crystal; case; functional; remark; result
cassiterite (SnO₂); Cd atom occupying a Sn lattice site, charge -1, spin 1/2, about C2h symmetry; PBEsol on HSE06 geometries; -; "total spin-up minus spin-down population of the Cd atoms 0.14 electrons; total spin-up minus spin-down population of the O atoms 0.86 electrons; total spin-up minus spin-down population of the Sn atoms 0.00 electrons"
(110)-stacked superlattice of perovskite-structured SrTiO₃ and SrHfO₃; 2 and 2 cation planes in turn, stress-free, space group Pc; r²SCAN+rVV10; not checked against measurements; "effective coordination number (ECoN) of Ti 5.5; maximum atomic displacement of Ti relative to its ideal position 0.15 angstrom; average distance from Hf to its bonded neighbors 2.061 angstrom; min. Hf bond length 2.043 angstrom; effective coordination number (ECoN) of Hf 6; maximum atomic displacement of Hf relative to its ideal position 0.05 angstrom"
P vacancy near the interface of Al₂O₃ on InP(001) with In surface termination; 7.9 Å into the InP from interface 2, the lower cation-terminated (001) face of InP against Al2O3, at a site bonded to 4 In; HSE06; one site in one model; "net spin polarization N↑ − N↓ in charge state +2 1 μ_B; d_min(In–In) across the vacancy, q = +2 4.43 angstrom; maximum Hirshfeld spin moment on a single atom (In), charge state +2 0.28 μ_B"
β-Ga₂O₃; Sn–In defect pair (Sn_Ga–In_Ga), charge +1, on the Ga site with 6 O at 1.94 to 2.07 Å; r2SCAN; -; "average Bader charge of 2 O atoms 1.4 Å from the defect center -1.31 e; average Bader charge of 2 O atoms 2.5 Å from the defect center -1.29 e; average Bader charge of 2 O atoms 2.6 Å from the defect center -1.31 e; Ga Bader charge (one atom, 2.7 Å from the defect center) 2.00 e; Ga Bader charge (one atom, 2.8 Å from the defect center) 2.00 e; average Bader charge of 3 O atoms 3.3 Å from the defect center -1.30 e"
amorphous Ga-Zn oxide (Ga:Zn = 1:5); "Ga atom (with a share of the trapped electrons; neighbours O at 1.89, 1.91 and 1.92 Å; nearest metal Zn at 2.68 Å; 1.46 Å from the defect) at an O vacancy (charge 0; the missing O was bonded to 1 Ga and 2 Zn; nearest metals Ga at 1.5 Å, Zn at 1.5 Å, Zn at 1.8 Å, Ga at 3.1 Å and Zn at 3.2 Å)"; HSE06 ΔSCF on r²SCAN geometries; "not checked against measurements; a learned potential made the glass"; gallium 2p core-level binding energy minus its mean value in the film without defects -0.16 eV
clean In₀.₅Ga₀.₅As(110); "S atom (in F3S, which has no bond to the surface; bonded to 3 F) of reacted SF6 (split into F3S (with no bond to the surface), F (on In), F (on As) and F (on Ga)), coverage 0.69 per nm²"; r²SCAN ΔSCF on r²SCAN+rVV10 geometries; "not checked against measurements; the alloy is an ordered stand-in; other products may be lower; less sure, as electrons probably drifted into a level that the hole pulls down; a charge-transfer final state, so the main line may lie higher"; "XPS chemical shift of S 2p3/2 vs. S bonded to 6 F in SF₆(g) -5.63 eV; screening term in ΔEB(S 2p3/2) relative to S bound to 6 F in SF₆(g) -2.96 eV"
gaseous ScH2(NH2); name: amidodihydridoscandium; binary-encounter-Bethe (BEB) theory on G0W0 levels//ωB97X-D3(BJ); not checked against measurements; "Maxwell-averaged electron ionisation rate coefficient ⟨σv⟩ at Te = 2 eV 4e-16 m³/s; Maxwell-averaged electron ionisation rate coefficient ⟨σv⟩ at Te = 3 eV 2.8e-15 m³/s; Maxwell-averaged electron ionisation rate coefficient ⟨σv⟩ at Te = 5 eV 1.6e-14 m³/s; Maxwell-averaged electron ionisation rate coefficient ⟨σv⟩ at Te = 10 eV 6.9e-14 m³/s"
gas-phase protolysis Si(CH3)3(N(CH3)2) + CH3SH → Si(CH3)2(N(CH3)2)(SCH3) + CH4; -; PW6B95-D3(BJ)//ωB97X-D3(BJ); the same calculation in ωB97M-V missed its lab check on activation energies; activation enthalpy at 298 K relative to the separated reactants on the singlet surface 191.7 kJ mol⁻¹